First-principles data

| Crystal | Space group | Case | Theory | Remark | Result |
|---|---|---|---|---|---|
| Ca2Bi2O2Se3 | No. 12 | - | r²SCAN shifted to the HSE06 gap + SOC | - | optical absorption coefficient for vertical transitions at a wavelength of 589 nm 19 per μm |
| chromium titanium sulfide (CrTiS3) | No. 148 | - | r²SCAN + SOC | - | Cr orbital magnetic moment (spin quantization axis along c) -0.016 μ_B; μ_orb of Cr (spins ∥ a) -0.015 μ_B |
| non-crystalline Ge–Si–Te–Se (28 at.% Ge, 40 at.% Si, 13 at.% Te and 19 at.% Se) | - | - | r²SCAN with HSE06's shift | a learned potential made the glass; this method missed its lab check | index of refraction at 1550 nm 3.555 |
| V2CuAu | P4mm | - | r²SCAN + SOC | - | magnetocrystalline anisotropy coefficient 0.87 MJ/m³; MCA energy 0.16 meV per magnetic atom |
| intermetallic La3RhIn | No. 12 | - | r2SCAN | - | EFG tensor eigenvalue V_zz for Rh -8.59 ×10²¹ V/m²; asymmetry parameter η of the Rh EFG tensor 0.11; EFG tensor eigenvalue V_zz for In -10.6 ×10²¹ V/m²; asymmetry parameter η of the In EFG tensor 0.46; In NQCC (absolute value) 199 MHz; highest nuclear quadrupole resonance frequency of indium 32.6 MHz |
| HgZn3O4 | Pmn21 | - | GW (G₀W₀@HSE06) | - | calculated band-gap energy 2.09 eV |
| Cu6Hg3As4S12 | R3 | Cu on As's site, site 9b at 0.17 0.12 0.99 | HSE06 | further charges may be stable | transition level ε(-2/-1) measured from the VBM 0.86 eV; transition level ε(-2/-1) measured down from the CBM 0.39 eV |
| BiTeI/Cu2WS4 bilayer | - | - | HSE06 with a spin-orbit shift | - | calculated bandgap of Cu2WS4 2.485 eV; calculated bandgap of BiTeI 0.974 eV |
| nickel iridium indium boride (NiIr2InB) | No. 123 | - | r2SCAN | - | EFG tensor eigenvalue V_zz for Ir -20.4 ×10²¹ V/m²; asymmetry parameter η of the Ir EFG tensor 0.26 |
| intermetallic Sc6VBi2 | No. 189 | - | r2SCAN | - | mean spins by Hirshfeld partitioning (V) 2.20 μB |
| MnP2O7 | No. 2 | - | r²SCAN + SOC | - | orbital contribution to the Mn magnetic moment with spins oriented along [−0.14 1 −0.35] -0.017 μ_B; orbital contribution to the Mn magnetic moment with spins oriented along [1 0.10 0.03] -0.017 μ_B |
| intermetallic La3IrGa | No. 12 | 193Ir Mössbauer spectrum | r2SCAN | - | QS(Ir) -1.23 mm/s; EFG tensor eigenvalue V_zz for Ir -7.29 ×10²¹ V/m²; asymmetry parameter η of the Ir EFG tensor 0.77 |